Simulation summary

Mo on Hf's site in monoclinic HfO2 in P21/c (charge 0, spin 1, about C1 symmetry, nucleus: O with 3 Hf at 2.16 to 2.24 Å and 1 Mo at 2.19 Å, 2.19 Å from the atom with the most spin) was studied in PBEsol on HSE06 geometries, where its ¹⁷O A_iso equals 1.27 MHz, its ¹⁷O anisotropic hfi parameter (A∥ − a)/2 equals 1.83 MHz, its eQV_zz/h at the ¹⁷O nucleus equals -1.79 MHz and its site spin magnetisation (Voronoi-cell integration) equals 0.027 electrons.

a self-standing TiO2(001) film of 7 cationic layers derived from the bulk brookite structure (Miller indices referred to a 9.2 × 5.4 × 5.1 Å cell, clean surface) was studied in one-shot HSE06 on r2SCAN+rVV10 orbitals and geometries (remark: not checked against measurements; the k-mesh can miss a band edge), where its VBM depth below the mean vacuum level of the two faces equals 8.23 eV.

Within transition-state theory on rev-vdW-DF2//r2SCAN+rVV10, the reaction phenol → OPh* + H* (by O-H scission, opening one of the surface's Si-O bonds) on amorphous SiO2 film surface with an areal OH density of 4.1/nm² (1.45 nm² slab cell, gas phase at 10 Pa) (remark: this method missed its lab check on sticking probabilities; a lower path may exist; one patch of a glass that a learned potential made; the adsorbed and transition states count from slightly different forms of the surface; the slab has a lower form; with estimated vibrations) is found to have a log10 of the rate constant from the adsorbed state in s⁻¹ at 250 °C of -0.8.

the gas-phase dissociative ionization e⁻ + AcOnBu → nBu + OAc⁺ (rearranged) + 2 e⁻ (parent molecule: butyl acetate) was studied in ωB97M-V//ωB97X-D3(BJ), where its reaction threshold energy from thermochemistry at 0 K equals 11.46 eV.

the cyclic adsorbate cyclo[CCH(O)CCHCHCH] on a Mo(111) slab was studied in rev-vdW-DF2, where its shortest O-Mo distance (adsorbate O, surface Mo) equals 2.12 Å, its shortest C-Mo distance (adsorbate C, surface Mo) equals 2.25 Å, its r(O–C) within the adsorbate equals 1.44 Å and its max. C-C bond length (adsorbate) equals 1.54 Å.

Antimony on the nitrogen site in β-silicon nitride (nitrogen site having 3 silicon neighbours, mean distance 1.74 Å, excess of spin-up over spin-down worth 1 μB at charge -1 and 0 μB at charge -2, charge -2 relaxed to a metastable form) was studied in DD-r2SCAN (remark: it has rearranged away from the named sites; one charge is never the lowest (negative U); such values missed their lab check), where its E_em^vert (e⁻ capture, initial q = -1) equals 0.19 eV, its vertical excitation energy from the defect level to the CBM, initial charge state -2 equals 3.38 eV, its vertical emission energy for recombination of a valence band hole with the defect in charge state -2 equals 3.57 eV and its E_abs for hole photoemission to the valence band from q = -1 (vertical) equals 6.76 eV.

An ordered monolayer of the alkyne C20H38 (R-C≡CH → RCC* + ½ H2, R = octadecyl) on bare Cu(100) (5.26 molecules per nm², 2 per cell) was studied in optB88-vdW on rev-vdW-DF2 geometries (remark: this kind of calculation missed its lab check; such changes were mostly too negative; noisy by about 0.05 eV), where its work function difference (coated minus uncoated) equals -1.93 eV.

An O atom (in C2H5O; bonded to C, and to Si of the surface) of reacted Si(OEt)4 (split into C6H15O3Si (on Si) and C2H5O (on Si)) on bare Si(100), with buckled dimers (p(2×2)) (coverage 0.85 per nm²) was studied in r2SCAN+rVV10 (remark: other products may be lower), where its bonded O–C distance equals 1.42 Å, its adsorbate–surface O–Si bond length equals 1.67 Å and its vertical distance above the highest heavy atom of the adsorbate-free surface equals 1.2 Å.

Within RPBE ΔSCF on r2SCAN+rVV10 geometries, a Hf atom (in C13H17HfO; bonded to O and 10 C, and to 2 Ru of the surface) of reacted Hf(MeCp)2Me(OMe) (split into C13H17HfO (on Ru) and CH3 (on Ru)) on bare Ru(0001) (coverage 0.63 per nm²) (remark: not checked against measurements; other products may be lower; less sure for a transition metal in a compound) is found to have a core-level Hf 4f7/2 binding-energy shift (relative to Hf bonded to O and 11 C in gaseous Hf(MeCp)2Me(OMe), after adding the adsorbate-free surface's work function) of -0.10 eV.

a Si dangling bond (backed by three O) with Sb in place of the Si near the interface of SiO2 on Si(001) (3.1 Å into the amorphous SiO2 from interface 1) was studied in r²SCAN (remark: one site in one model; shallow levels aren't counted), where its stable charge state throughout the Si band gap equals 0.00 e.

Within r2SCAN-D4//ωB97X-D3(BJ), the formation of CoH2(CH2CHCH2)(CO)2 from Co(CH2CHCH2)(CO)2 and H2 by gas-phase oxidative addition (remark: the same calculation in ωB97M-V missed its lab check on transition metals' reaction enthalpies; a species has a lower, rearranged form) is found to have a Δ_rH(298 K) of 14.7 kJ/mol.

Carbon on the aluminum site in YAG (YAG) in Ia-3d (Wyckoff 24d, CN = 4 (O), d_avg = 1.77 Å) was studied in DD-RSH-CAM, where its shortest C–O separation, defect charge +1 equals 1.27 Å, its displacement of C from the lattice site in charge state +1 equals 0.61 Å, its shortest C–O separation, defect charge -1 equals 1.28 Å and its displacement of C from the lattice site in charge state -1 equals 1.33 Å.